According to r²SCAN, W3Mo2 (Fmmm) (+1.5% uniaxial strain along [001]) has a longest distance from W to its first shell of neighbours of 2.763 Å and a mean transverse strain of -0.443 %. According to r²SCAN, orthorhombic Mo4W3 (Fmm2) (under uniaxial strain of -1.6% in the [001] direction) has a longest distance from W to its first shell of neighbours of 2.755 Å and a mean transverse strain of 0.504 %.